Simulation summary

Calculations on Ag4Au4Ga2Sb (space group C2/m) with LDA (remark: doubtful: the cell and its end members may not have kept one structure) yield an alloy formation enthalpy from the C2/m parent compounds Au8Ga2Sb and Ag8Ga2Sb of -28.81 meV per atom.
With PBEsol, we obtain for Ag7AuGa2Sb (space group Cm) (remark: doubtful) an alloy formation enthalpy from the C2/m parent compounds Au8Ga2Sb and Ag8Ga2Sb of -10.98 meV per atom.